DFT results

Compound	System	Method	Remark	Result
amorphous Al2SiO5	reaction Al-O + H2 → Al-H + H-O of one molecule with one Al-O bond, at one 1.7 Å bond picked for a low transition state and for a low product, with the attacked Al bonded to 4 O, and the leaving O to 2 Al at an angle of 126° to the bond	r2SCAN+rVV10	a learned potential made the glass; other bonds change too; the attacked bond doesn't fully break	zero-point energy correction to the transition-state energy relative to the free gas and the empty glass 0.06 eV
Hf₂Si₂O₅N₂ with an amorphous structure	reaction Si-O + H2 → Si-H + H-O of one molecule with one Si-O bond, at one 1.61 Å bond picked for a low transition state, with the attacked Si bonded to 3 O and 1 N, and the leaving O to 1 Si and 1 Hf at an angle of 97° to the bond	r2SCAN+rVV10	a learned potential made the glass; other bonds change too; the attacked bond doesn't fully break; a higher saddle may lie on the way	zero-point energy correction to the transition-state energy relative to the free gas and the empty glass 0.13 eV
hybrid organosilica glass (SiCOH) with CH₂ substituted for one in four bridging oxygens (simulation cell Si₃₂C₁₆O₄₈H₃₂)	reaction Si-O + CH3OH → Si-OCH3 + H-O of one molecule with one Si-O bond, at one 1.62 Å bond picked as typical, with the attacked Si bonded to 3 O and 1 C, and the leaving O to 2 Si at an angle of 143° to the bond	r2SCAN+rVV10	the glass is a bond-switching model; rough, as the saddle's unstable mode wasn't resolved; a higher saddle may lie on the way	zero-point energy correction to the transition-state energy relative to the free gas and the empty glass 0.05 eV
Si₄O₅N₂ with an amorphous structure	reaction Si-O + HBr → Si-Br + H-O of one molecule with one Si-O bond, at one 1.64 Å bond picked for a low transition state and for a low product, with the attacked Si bonded to 3 O and 1 N, and the leaving O to 2 Si at an angle of 94° to the bond	r2SCAN+rVV10	a learned potential made the glass; rough, as the saddle's unstable mode wasn't resolved	zero-point energy correction to the transition-state energy relative to the free gas and the empty glass 0.11 eV
organosilicate glass (SiCOH) with one methyl group to three Si (modelled as Si30C10O55H30)	reaction Si-O + HBr → Si-Br + H-O of one molecule with one Si-O bond, at one 1.65 Å bond picked for a low transition state, with the attacked Si bonded to 3 O and 1 C, and the leaving O to 2 Si at an angle of 122° to the bond	r2SCAN+rVV10	the glass is a bond-switching model; rough, as the saddle's unstable mode wasn't resolved	zero-point energy correction to the transition-state energy relative to the free gas and the empty glass 0.11 eV
amorphous SiO2 with one OH group to six Si (modelled as Si36O75H6)	reaction Si-O + CH3OH → Si-OCH3 + H-O of one molecule with one Si-O bond, at one 1.64 Å bond picked as typical, with the attacked Si bonded to 4 O, and the leaving O to 2 Si at an angle of 132° to the bond	r2SCAN+rVV10	the glass is a bond-switching model; leaves out any barrier to the bond's final parting; includes a lasting rearrangement of the glass	zero-point energy correction to the transition-state energy relative to the free gas and the empty glass -0.03 eV
GeS₂ with an amorphous structure	reaction S-S + H2 → S-H + H-S of one molecule with one S-S bond, at one 2.06 Å bond picked for a low transition state, for a low product and as typical, with the attacked S bonded to 1 S and 1 Ge, and the leaving S to 1 S and 1 Ge at an angle of 101° to the bond	r2SCAN+rVV10	a learned potential made the glass; other bonds change too	zero-point energy correction to the transition-state energy relative to the free gas and the empty glass 0.08 eV
sp²-hybridized amorphous BN	reaction B-N + HCl → B-Cl + H-N of one molecule with one B-N bond, at one 1.44 Å bond picked for a low transition state, with the attacked B bonded to 3 N, and the leaving N to 3 B at angles of 106° and 112° to the bond	r2SCAN+rVV10	the glass is a bond-switching model; the highest of 2 saddles	zero-point energy correction to the transition-state energy relative to the free gas and the empty glass -0.02 eV
amorphous HfSiO4	reaction Hf-O + CH3OH → Hf-OCH3 + H-O of one molecule with one Hf-O bond, at one 1.87 Å bond picked for a low product, with the attacked Hf bonded to 6 O, and the leaving O to 2 Hf at an angle of 149° to the bond	r2SCAN+rVV10	a learned potential made the glass; other bonds change too; the attacked bond doesn't fully break	zero-point energy correction to the transition-state energy relative to the free gas and the empty glass 0.02 eV; zero-point contribution to the energy of reaction (referenced to the isolated molecule and pristine glass) 0.10 eV
amorphous Si₂N₂O surface bearing 1.7 NH₂ groups, 3.4 OH groups and 3.4 NH groups per square nanometer	etch step (*NH)2(*O)Si(OH) + HF(g) + NH3(g) → (*NH)2SiF(OH) + *OH + NH3(g) (HF breaking the Si-O back bond, with NH3 as the proton's relay), at the Si that starts bonded to O at 1.62, O at 1.66, N at 1.70 and N at 1.73 Å, whose 1.66 Å bond breaks, 1.18 nm² cell	r2SCAN+rVV10	one patch of a glass that a learned potential made; one site of one small amorphous model; the surface is metastable, as it has a lower form	zero-point energy difference, transition state minus isolated reactants 0.27 eV
dried amorphous SiO2, with strained, exposed Si and 1.4 free OH per nm²	reaction O-H* + SiH3(NiPr2) → O-SiH3* + HNiPr2 (first ligand exchange), 1.45 nm² cell	r2SCAN+rVV10	one patch of a glass that a learned potential made	zero-point correction to ETS − E(separated reactants) 0.04 eV; ΔZPE (separated reactants → separated products) 0.04 eV
Si(111), with one F on each top Si atom	etch step (*Si)3Si• + PF5(g) → (*Si)3SiF + PF4(g) (the dangling bond taking F from PF5), 1.15 nm² cell	r2SCAN+rVV10	a structure isn't fully relaxed	zero-point contribution to the energy of the transition state above the separated reactants -0.02 eV; zero-point energy change upon adsorption prior to reaction 0.01 eV; ΔZPE of reaction (separated reactants → separated products) -0.06 eV
a-SiC:H (42 at.% H, Si₄₀C₄₄H₆₀)	reaction Si-C + CH3OH → Si-OCH3 + H-C of one molecule with one Si-C bond, at one 1.89 Å bond picked as typical, with the attacked Si bonded to 4 C, and the leaving C to 2 H and 2 Si at angles of 105°, 107° and 115° to the bond	r2SCAN+rVV10	the glass is a bond-switching model; the highest of 2 saddles; rough, as the saddle's unstable mode wasn't resolved; a higher saddle may lie on the way	zero-point energy correction to the transition-state energy relative to the free gas and the empty glass 0.05 eV
phosphosilicate glass (PSG) with P:Si = 1:8 (Si₃₂P₄O₇₄ model)	reaction P-O + CH3OH → P-OCH3 + H-O of one molecule with one P-O bond, at one 1.59 Å bond picked for a low transition state, with the attacked P bonded to 4 O, and the leaving O to 1 P and 1 Si at an angle of 136° to the bond	r2SCAN+rVV10	the glass is a bond-switching model; the highest of 2 saddles; the H passes by way of another atom; a higher saddle may lie on the way	zero-point energy correction to the transition-state energy relative to the free gas and the empty glass -0.05 eV
hydrogenated a-Si containing 10 atomic percent hydrogen (represented by H₁₂Si₁₀₈)	reaction Si-H + NH3 → Si-NH2 + H2 of one molecule with one Si-H bond, at one 1.5 Å bond picked as typical, with the attacked Si bonded to H at 1.50, Si at 2.35, Si at 2.36 and Si at 2.36 Å, and the leaving H to 1 Si	r2SCAN+rVV10	a learned potential made the glass; some cells of the glass have a lower form; the highest of 2 saddles	zero-point energy correction to the transition-state energy relative to the free gas and the empty glass -0.05 eV